{"formula": "RuV₂Ta (110) surface", "sg": "F4̄3m, no. 216", "case": "slab thickness = 8.6 Å", "xc": "r²SCAN", "DOS near EF (about ±0.2 eV) [states/eV per atom]": 1.017}
{"formula": "NiCu2Zn3", "sg": "P-3m1", "case": "(10-10) surface, 7.1 Å film", "xc": "GGA-PBEsol", "DOS near EF (about ±0.2 eV) [states/eV per atom]": 0.433}
{"formula": "Co₅TaTi₆ (001) surface", "sg": "Immm, no. 71", "case": "slab thickness = 6.3 Å", "xc": "r²SCAN", "remark": "doubtful", "DOS near EF (about ±0.2 eV) [states/eV per atom]": 0.905, "spin polarization around the Fermi energy [%]": -22.07, "maximum local spin moment [μB]": 1.363}
{"formula": "Fe2Pt", "sg": "I41/amd", "case": "(001) surface, 11.3 Å film", "xc": "GGA-PBEsol", "DOS near EF (about ±0.2 eV) [states/eV per atom]": 1.078, "spin polarization around the Fermi energy [%]": -46.76, "maximum local spin moment [μB]": 2.925}
{"formula": "InAg₃Mg₂ (112̄0) surface", "sg": "P3̄m1, no. 164", "case": "slab thickness = 4.7 Å", "xc": "HSE", "remark": "doubtful", "DOS near EF (about ±0.2 eV) [states/eV per atom]": 0.283}
{"formula": "CuRh₄ (101̄1) surface", "sg": "R3̄m, no. 166", "case": "slab thickness = 4.6 Å", "xc": "HSE12s", "DOS near EF (about ±0.2 eV) [states/eV per atom]": 0.779}
{"formula": "SnPd₈ (110) surface", "sg": "I4/mmm, no. 139", "case": "slab thickness = 11.7 Å", "xc": "HSE", "DOS near EF (about ±0.2 eV) [states/eV per atom]": 0.506}
{"formula": "Nb2NiGe2", "sg": "C2/m", "case": "(001) surface, 8.2 Å film", "xc": "HSE", "DOS near EF (about ±0.2 eV) [states/eV per atom]": 0.342}